Calculated properties

[HSE06 at r²SCAN's lattice] alpha-quartz SiO2 in P3221, Al on Si's site next to Sn on Si's site, charge 0, C1 symmetry: mean distance from Al to 3 O neighbours (for the defect's Al) = 1.703 Å